Calculated properties

Compound, System, Theory, Remark, Result
an O vacancy near the interface of SiO2 on the polar faces of 4H-SiC, "3.4 Å into the amorphous SiO2 from interface 1, the Si face, (0001), of 4H-SiC against SiO2, at a site bonded to 2 Si", HSE06, one site in one model, "net spin moment (charge state 0) 0.00 μB; shortest distance across the vacancy, Si-Si (charge state 0) 2.56 Å"
regular silicon-silicon bond with extra hydrogen close to the interface between SiO₂ and Si(001) (model 2), at a depth of 1.9 Å in the Si from interface 1, HSE06, one site in one model, "net spin moment (charge state -1) 0.00 μB; length of the H atom's shortest bond, to Si (charge state -1) 1.532 Å; intrinsic atomic orbital (IAO) charge of the H atom (charge state -1) -0.16 e"
N vacancy near the SiO₂/Si₃N₄ interface, "d = 1.1 Å from interface 1 into a-SiO₂, local coordination 3 × Si", HSE06, one site in one model; the defect moves or rebonds away from this site, "net spin moment (charge state +1) 0.00 μB; shortest distance across the vacancy, Si-Si (charge state +1) 2.93 Å"
V_O + Cl near the interface of a-SiO₂ on a-InGaZnO₄, "1.2 Å deep in a-InGaZnO₄, measured from interface 2", HSE06, one site in one model, "net spin moment (charge state -1) 0.00 μB; length of the Cl atom's shortest bond, to In (charge state -1) 2.606 Å; intrinsic atomic orbital (IAO) charge of the Cl atom (charge state -1) -0.28 e"
V_O near the a-Al₂O₃/a-InGa₃Zn₂O₈ interface, "d = 4.2 Å from interface 1 into a-Al₂O₃, local coordination 4 × Al", HSE06, one site in one model, "net spin moment (charge state 0) 0.00 μB; shortest distance across the vacancy, Al-Al (charge state 0) 2.85 Å"
"N vacancy near the Si₃N₄/Al₀.₂₅Ga₀.₇₅N interface, polar faces of Al₀.₂₅Ga₀.₇₅N", "5.3 Å into amorphous Si₃N₄ from interface 2 (N face, (000-1), of Al₀.₂₅Ga₀.₇₅N), site bonded to 3 Si", HSE06, one site in one model, "net spin moment (charge state 0) 1 μB; shortest distance across the vacancy, Si-Si (charge state 0) 2.33 Å; largest Hirshfeld spin of one atom, on Si (charge state 0) 0.40 μB"
V_O near the a-HfO₂/a-Al₂O₃ interface, "d = 5.2 Å from interface 2 into a-HfO₂, local coordination 4 × Hf", HSE06, one site in one model, "net spin moment (charge state +2) 0.00 μB; shortest distance across the vacancy, Hf-Hf (charge state +2) 3.67 Å"
unsupported defect-free hexagonal BL SiO₂ carrying a single boron atom, at the point of landing, rev-vdW-DF2 on r2SCAN+rVV10 geometries, -, net spin moment 1 μB
an N vacancy near the interface of Si3N4 on the polar faces of GaN, "1.4 Å into the amorphous Si3N4 from interface 2, the N face, (000-1), of GaN against Si3N4, at a site bonded to 3 Si", HSE06, one site in one model, "net spin moment (charge state +1) 0.00 μB; shortest distance across the vacancy, Si-Si (charge state +1) 2.38 Å"
a Si dangling bond (backed by two Si and one O) with added H near the interface of HfO2 on Si(001), "0.6 Å into the Si from interface 2, the lower (001) face of Si against HfO2", HSE06, one site in one model, net spin moment (charge state 0) 0.00 μB
an O vacancy near the interface of Al2O3 on GaN(0001), "2.9 Å into the amorphous Al2O3 from interface 2, the N face, (000-1), of GaN against Al2O3, at a site bonded to 3 Al", HSE06, one site in one model, "net spin moment (charge state 0) 0.00 μB; shortest distance across the vacancy, Al-Al (charge state 0) 2.54 Å"
O on S's site in free-standing monolayer PdS2 (pentagonal), -, HSE06, "such sites, shapes and spins missed their lab check", "net spin moment (charge +1) 1 μB; distance from the O atom to its nearest neighbour, S (charge +1) 1.57 Å; Bader charge of the O atom (charge +1) -1.15 e; net spin moment (charge 0) 0.0 μB; distance from the O atom to its nearest neighbour, S (charge 0) 1.65 Å; Bader charge of the O atom (charge 0) -1.11 e"